Relaxed structures from a DFT study of Mg on Al's site near the interface of amorphous Al2O3 on amorphous InGaZnO4

They can include metastable forms and reference structures, such as a clean host or a free molecule. Learned potentials proposed many of the starting structures, and made any amorphous part.

A periodic cell (Al103Ga40In40MgO316Zn40, net moment 1 μB), relaxed in HSE06:
540
Lattice="11 11 0 -11 11 0 0 0 25.6374" pbc="T T T"
O -3.423 9.447 0.224
O 7.687 9.615 0.246
O 0.244 9.899 0.219
O 0.299 20.913 0.231
Ga -2.726 3.734 0.301
Ga -2.661 14.732 0.288
O 5.503 6.953 0.409
In 2.519 3.868 0.489
In 2.589 14.954 0.477
O -5.305 7.182 0.627
Zn 6.893 11.269 0.631
Zn -4.077 11.213 0.652
Zn -7.449 11.52 0.665
Zn 3.548 11.54 0.654
O -2.063 5.311 1.082
In -0.092 6.105 1.147
In 3.454 7.407 1.085
In -7.417 7.512 1.06
O 1.325 7.701 1.137
In -1.6 9.055 1.062
Ga -5.418 16.134 1.081
O -2.004 16.312 1.054
Ga 5.686 16.305 1.073
In -0.04 17.136 1.127
O 1.408 18.703 1.114
In -1.564 20.109 1.058
O -5.211 14.165 1.184
O 5.85 14.238 1.175
O 3.835 16.394 1.288
O 3.737 5.287 1.393
O -1.961 2.666 1.625
Zn -0.061 2.872 1.64
O -7.648 9.796 1.586
O 3.322 9.794 1.557
O 3.056 13.214 1.623
O -1.909 13.67 1.611
Zn 0.005 13.878 1.606
O 0.368 0.956 1.733
O 0.391 11.941 1.714
O -7.956 13.16 1.652
Zn -9.525 9.619 1.828
Zn 1.452 9.675 1.807
O 0.859 4.459 2.207
O 0.916 15.472 2.178
O -5.181 11.25 2.327
O 5.779 11.297 2.303
O -1.347 7.51 2.531
O -2.193 10.549 2.486
O -1.33 18.523 2.504
O 8.848 10.528 2.599
Ga -5.196 13.061 2.588
Ga 5.805 13.108 2.564
O -4.642 16.568 2.805
O -4.627 5.569 2.866
Zn -2.571 5.779 2.949
Zn -2.561 16.783 2.893
O 4.324 7.685 3.012
O -6.697 7.695 3.072
Ga -0.627 11.283 3.08
Ga 10.405 11.282 3.133
In 4.287 9.884 3.409
Ga 2.848 13.018 3.422
Zn -2.161 2.837 3.538
O 0.414 9.716 3.487
In -6.722 9.863 3.471
Ga -8.151 12.999 3.451
Zn -2.141 13.848 3.517
O 0.446 20.706 3.502
O 1.102 6.715 3.715
O 1.078 17.707 3.71
O -3.825 13.03 3.81
O 7.149 13.034 3.828
Ga -0.231 7.961 3.942
O -6.394 13.649 3.89
O 4.599 13.665 3.88
Ga -0.248 18.959 3.941
Ga 1.361 4.868 3.967
Zn -6.006 15.666 3.972
Zn 5.004 15.667 3.99
Ga 1.358 15.863 3.959
In -3.612 10.892 4.138
O 2.912 11.339 4.099
In 7.399 10.893 4.155
O -8.082 11.331 4.152
O -1.717 15.553 4.242
O -1.71 4.53 4.275
Zn 2.925 7.108 4.264
In -4.985 7.322 4.296
In 6.017 7.326 4.289
Zn 2.894 18.103 4.265
O 1.666 3.005 4.38
O -4.97 9.378 4.43
O 6.029 9.379 4.373
O 1.643 13.997 4.359
O -0.861 1.459 4.521
O -0.881 12.446 4.479
O 3.222 5.177 4.575
O 3.217 16.169 4.568
O -3.109 6.892 5.018
Zn 1.636 10.169 5.02
O -3.112 17.907 5.01
O -8.012 8.809 5.136
O 3.008 8.825 5.102
Zn -9.375 10.151 5.054
O -2.248 10.065 5.51
Ga -5.298 13.402 5.516
Ga 5.703 13.389 5.503
O -4.827 15.204 5.51
O 6.176 15.191 5.538
O 8.74 10.079 5.569
Zn 0.129 2.957 5.679
O -0.373 8.103 5.735
Zn 0.14 13.95 5.676
O -0.376 19.104 5.734
O 0.856 4.906 5.886
O -4.42 11.879 5.945
O 6.563 11.858 5.948
O 0.857 15.903 5.881
In -2.757 16.012 5.943
In -2.758 5 5.968
O -5.939 6.828 6.132
O 5.052 6.841 6.117
In 2.787 4.03 6.376
In 2.791 15.032 6.374
In -1.218 11.534 6.482
In 9.786 11.539 6.531
In -2.344 8.221 6.566
O -6.859 13.32 6.595
O 4.137 13.317 6.588
In -2.34 19.226 6.586
Zn 0.284 6.541 6.716
O -10.164 10.731 6.741
O 0.835 10.73 6.715
Zn 0.285 17.54 6.711
In -7.121 8.288 6.942
In 3.874 8.308 6.93
O -1.261 13.592 7.031
O -1.263 2.601 7.063
Zn -8.256 11.936 7.117
Zn 2.741 11.94 7.125
O 1.495 2.533 7.197
O 1.495 13.534 7.193
O -6.839 10.388 7.3
O 4.149 10.397 7.305
Zn -5.363 5.392 7.394
O -1.603 6.308 7.375
Zn -5.37 16.399 7.381
O -1.606 17.302 7.365
O 1.738 7.704 7.608
O 1.735 18.694 7.617
In -4.625 10.813 7.669
In 6.385 10.817 7.685
O -3.564 4.437 7.802
O -3.932 8.812 7.812
O 7.054 8.807 7.817
O -3.572 15.432 7.77
Ga 0.829 9.316 7.924
Ga 0.825 20.305 7.936
O 3.991 4.495 8.003
O 3.99 15.494 8.002
O -2.555 11.42 8.143
O 8.444 11.424 8.186
In -2.911 13.553 8.49
In 8.092 13.563 8.53
Ga -6.583 13.719 8.564
Ga 4.42 13.72 8.556
O -0.855 9.069 8.663
O -4.913 12.891 8.661
O 6.087 12.89 8.657
O -0.862 20.054 8.657
In 0.246 3.021 8.822
In 0.249 14.021 8.821
Zn -2.432 5.517 9.022
O -6.794 8.327 9.034
O 4.2 8.328 9.027
Zn -2.45 16.509 9.005
O -7.657 12.165 9.117
O 3.339 12.175 9.13
Ga -7.105 10.222 9.191
Ga 3.889 10.225 9.197
O -5.08 6.116 9.286
O 5.921 6.108 9.277
O -9.014 9.769 9.361
O 1.98 9.776 9.358
O -0.026 1.091 9.556
Zn 2.26 7.594 9.577
In -4.695 8.141 9.649
In 6.294 8.136 9.65
O -0.024 12.098 9.564
O -1.573 14.782 9.622
Zn 2.264 18.604 9.583
O -1.553 3.799 9.651
O -5.29 10.38 9.784
O 5.702 10.384 9.793
O 1.664 3.903 10.026
In -1.622 10.914 9.97
In 9.372 10.939 10.026
O 1.682 14.909 10.005
Zn -9.32 11.517 10.147
O -2.665 7.065 10.233
Ga -1.005 7.913 10.162
Zn 1.674 11.512 10.169
O -2.667 18.049 10.228
Ga -1.012 18.906 10.155
Ga 4.701 5.296 10.37
O 0.492 6.928 10.402
O -6.488 14.439 10.377
O 4.53 14.44 10.371
Ga 4.71 16.298 10.382
O 0.497 17.939 10.408
Zn -4.855 12.23 10.557
Zn 6.137 12.246 10.558
O -2.904 12.477 10.592
O 8.089 12.515 10.609
O 3.224 6.432 10.769
O 3.225 17.435 10.775
Ga 2.865 3.032 11.2
Ga 2.877 14.027 11.176
O -1.244 9.382 11.322
O -1.255 20.368 11.324
In 1.187 5.329 11.617
In 1.234 16.352 11.599
O -8.812 12.421 11.725
O 2.178 12.438 11.736
In -1.823 13.837 11.717
In -1.802 2.854 11.752
O -7.61 9.364 11.872
O 3.385 9.369 11.864
O -5.552 5.939 12.04
O 5.448 5.934 12.029
Zn -3.451 6.278 11.981
Ga -6.766 7.525 11.998
Ga 4.225 7.521 11.989
O -5.099 8.491 11.965
O 5.896 8.484 11.958
Zn -3.457 17.266 11.973
O -5.724 12.218 12.25
O 5.257 12.215 12.243
O -0.072 14.73 12.183
O -0.05 3.696 12.278
O -2.885 4.524 12.406
Zn -6.004 10.336 12.435
Zn 5.002 10.329 12.419
O -2.872 15.515 12.411
O 2.843 4.272 12.524
O 2.858 15.268 12.501
O -0.866 1.082 12.79
O -0.846 12.145 12.831
Ga 0.955 1.266 13.071
Ga -1.2 8.938 13.121
Ga 0.977 12.306 13.111
Ga -1.203 19.924 13.122
O -2.695 7.758 13.22
O -2.702 18.746 13.22
Zn 4.36 4.904 13.445
O 0.554 8.291 13.443
Ga -8.713 9.107 13.351
Ga 2.293 9.125 13.351
O 0.547 19.26 13.44
O 3.276 7.36 13.527
Zn 4.357 15.901 13.45
O 3.271 18.351 13.528
O 0.59 5.625 13.654
Ga -5.05 13.044 13.708
Ga 5.946 13.035 13.695
O 0.632 16.591 13.676
Ga -4.303 8.441 13.775
Ga 6.688 8.429 13.772
O -3.198 13.199 13.816
O 7.796 13.183 13.782
O -9.467 10.743 13.931
O 1.551 10.774 13.94
Al 0.005 14.997 13.933
O -5.118 14.845 14.026
O 5.878 14.836 14.028
Al 0.072 4.003 14.068
Al -3.24 4.058 14.068
O -4.743 10.19 14.086
O 6.25 10.179 14.081
Al -3.236 15.066 14.078
O 1.021 2.534 14.344
O 1.024 13.632 14.354
O -1.508 9.935 14.61
O 9.493 9.927 14.609
Al 0.656 6.989 14.667
Al 0.661 17.968 14.674
O -1.551 3.815 14.848
In -1.691 12.057 14.809
In 9.312 12.061 14.791
O -1.521 14.878 14.854
O -3.519 5.581 15.044
O -7.884 9.229 15.121
O 3.118 9.234 15.12
O -3.528 16.579 15.058
O -5.247 7.611 15.227
O 5.75 7.605 15.233
Al -7.341 7.51 15.34
Al 3.654 7.509 15.338
O 4.136 5.699 15.361
O 5.324 12.448 15.375
O -5.673 12.453 15.387
O 4.147 16.703 15.361
O -0.788 7.242 15.625
O -0.791 18.226 15.618
Al -9.047 10.435 15.674
Al 1.964 10.446 15.68
Al -4.805 10.935 15.685
Al 6.189 10.928 15.679
Al -5.153 5.692 15.834
O 1.986 6.776 15.758
Al -5.165 16.684 15.843
O 1.991 17.77 15.767
O 3.086 3.405 15.852
O 3.083 14.415 15.859
Al 1.419 2.527 16.092
O 0.679 4.271 16.097
Al 2.462 5.051 16.098
Al -2.353 6.495 16.064
Al -1.163 8.977 16.079
Al 1.4 13.546 16.117
Al 2.492 16.061 16.134
Al -2.351 17.481 16.074
Al -1.16 19.964 16.069
O -3.167 11.308 16.238
O 7.829 11.316 16.22
O -8.75 12 16.322
O 2.245 12.019 16.314
O -2.806 8.248 16.367
O 8.2 8.236 16.385
O 0.476 9.671 16.378
O -0.469 12.886 16.419
Al -6.397 13.757 16.431
Al 4.612 13.766 16.412
O 0.708 15.275 16.375
O 0.472 20.657 16.388
O -0.462 1.875 16.459
Al -1.163 3.576 16.664
Al -1.156 14.579 16.686
O 5.539 9.748 16.804
O -5.457 9.758 16.805
O -5.248 15.096 16.792
O 5.766 15.101 16.777
Al -4.482 8.221 16.937
Al 6.517 8.212 16.941
O -2.058 5.143 17.199
O -2.92 13.805 17.24
O 8.09 13.806 17.245
O -2.077 16.136 17.219
O -7.018 7.678 17.298
O 3.963 7.669 17.302
O -4.331 6.393 17.365
O -4.35 17.388 17.379
Al -3.701 4.318 17.623
Al -3.714 15.312 17.638
O -8.268 10.162 17.701
O 2.733 10.172 17.688
Al 7.911 12.15 17.774
Al -3.088 12.155 17.786
O 2.527 5.214 17.867
Al -6.799 9.323 17.851
Al 4.194 9.314 17.854
O -6.706 12.928 17.943
O 4.313 12.932 17.92
O 2.596 16.231 17.897
O 1.544 2.582 18.068
Al 0.985 9.582 18.085
Al 2.646 12.062 18.145
O 1.536 13.545 18.105
Al 0.989 20.579 18.1
Al -8.367 12.051 18.156
Al 2.733 6.879 18.336
Al 2.759 17.898 18.348
O -0.671 3.515 18.498
O -0.814 9.085 18.544
O -0.704 14.488 18.53
Al 1.124 15.329 18.501
Al -0.108 1.792 18.643
Al 1.165 4.304 18.648
O 1.378 7.953 18.571
O 6.5 11.53 18.646
O 1.384 18.946 18.575
O -0.804 20.091 18.576
O -4.255 8.499 18.717
O 6.724 8.489 18.725
O -4.506 11.552 18.66
Al -0.097 12.791 18.715
O -10.125 11.211 18.831
O -1.659 11.808 18.756
O 9.333 11.809 18.754
O 0.132 5.744 18.913
O 0.871 11.18 18.867
O 0.096 16.756 18.85
Al -3.786 6.786 19.145
Al -1.535 5.048 19.209
Al -1.542 16.046 19.217
Al -3.801 17.78 19.159
O -3.527 4.747 19.328
O -2.048 6.832 19.324
Al -0.299 7.437 19.278
O -3.549 15.74 19.348
O -2.067 17.832 19.344
Al -0.308 18.432 19.277
Al -5.891 12.51 19.486
Al 5.139 12.518 19.456
O -6.438 9.358 19.631
O 4.544 9.355 19.643
Al -1.505 10.294 19.65
Al 9.483 10.302 19.662
Al -4.612 9.976 19.793
Al 6.385 9.965 19.801
O 3.461 6.741 19.945
O -7.661 11.875 19.899
O 3.35 11.904 19.871
O 3.484 17.767 19.956
O 1.912 4.236 20.35
O 1.836 15.277 20.301
O 0.459 1.924 20.445
O -5.033 6.394 20.353
O 5.95 6.396 20.378
O 6.006 13.806 20.437
O -2.995 10.178 20.502
O 7.997 10.165 20.513
O 0.449 12.884 20.487
O -5.062 13.827 20.479
Al -6.137 7.771 20.744
Al 4.84 7.777 20.739
Al -10.024 11.206 20.717
Al 0.98 11.165 20.744
O -8.948 9.754 20.835
Al -4.842 15.637 20.811
Al 6.159 15.626 20.777
O -1.234 4.707 20.94
O 2.11 9.741 20.893
Al 3.774 10.522 20.933
O -5.42 11.362 20.887
O 5.575 11.364 20.87
O -1.232 15.709 20.943
O 0.106 7.48 21.004
Al -7.255 10.445 20.953
Al 2.949 16.47 21.015
O 0.117 18.457 20.999
Al 2.948 5.492 21.075
O -0.548 10.332 21.085
O -0.556 21.386 21.087
Al 1.312 14.022 21.434
Al 1.307 3.003 21.478
O -4.789 8.794 21.45
O 6.192 8.797 21.459
O 4.371 15.56 21.599
O 4.386 4.654 21.739
Al 0.041 5.781 21.8
Al 1.665 8.148 21.793
Al -4.414 12.672 21.816
Al 6.609 12.674 21.804
Al 0.096 16.755 21.794
Al 1.665 19.169 21.76
O -7.372 8.297 21.993
O 3.631 8.114 22.06
Al -3.403 9.627 22.127
Al 7.593 9.618 22.148
O 1.86 17.289 22.138
O 1.795 6.262 22.156
O -2.753 13.348 22.238
O 8.271 13.353 22.24
O -3.815 4.85 22.295
O -3.824 15.852 22.331
Al -2.129 4.194 22.389
Al -2.122 15.207 22.392
O -9.992 11.474 22.526
O -8.303 13.467 22.509
O 2.681 13.457 22.477
O 0.428 3.966 22.633
O 0.989 11.431 22.55
O 0.466 14.974 22.617
O 3.853 10.977 22.722
O -7.133 10.94 22.753
Al -0.401 10.218 22.874
Al -6.858 14.372 22.941
Al 4.135 14.366 22.887
Al -0.389 21.242 22.87
O -1.951 9.067 22.986
O 9.072 9.076 22.984
O -3.998 11.112 23.007
O 7.002 11.132 22.994
O -1.222 5.932 23.082
O -5.401 13.386 23.136
O 5.602 13.4 23.102
O -1.134 16.906 23.098
O 0.745 8.827 23.279
Al -8.528 11.858 23.3
Al 2.451 11.864 23.298
O 0.775 19.861 23.263
O -5.972 6.461 23.555
Al -6.852 7.927 23.615
Al -4.435 5.756 23.693
Al 4.138 7.998 23.715
Al -5.645 10.836 23.719
Al 5.337 10.894 23.709
Al -1.673 18.44 23.739
Al -1.732 7.453 23.751
Al -2.316 12.701 23.847
Al -4.352 16.728 23.789
O 5.049 6.471 23.905
Al 8.692 12.715 23.856
O -3.323 18.071 24.128
O -1.689 3.54 24.203
O -3.427 7.151 24.178
O -5.628 9.132 24.232
O 5.274 9.234 24.223
O -1.023 11.514 24.165
O 10.008 11.546 24.176
O -1.689 14.528 24.181
Al 0.086 3.928 24.323
Al 0.1 14.934 24.302
O -6.936 14.481 24.705
O 4.055 14.499 24.653
O 2.776 8.009 24.79
O 2.841 19.056 24.755
Al 1 8.377 25.016
O 2.132 11.536 24.956
O -8.854 11.555 24.959
Al -5.272 13.623 25.017
Al 5.708 13.684 25.003
Al 1.054 19.395 25
O -4.337 4.608 25.081
O -4.308 15.512 25.112
O 0.98 5.125 25.226
O -0.763 7.646 25.227
Al -4.444 8.211 25.178
Mg 6.615 8.268 25.17
O -5.802 11.797 25.216
O 5.179 11.87 25.203
O -3.489 12.926 25.183
O 7.493 12.992 25.156
O 1.013 16.113 25.212
O -0.695 18.663 25.215
O 0.546 13.56 25.314
O 0.585 2.58 25.354
Al 0.439 0.741 25.499
Al 0.419 11.735 25.473
